tetragonal HfO2 (P42/nmc), Co at an interstitial site by DFT-r2SCAN (remark: this charge state isn't settled) => Bader charge of the Co atom in charge state 0 0.45 e, Bader charge of the Co atom in charge state -3 -0.55 e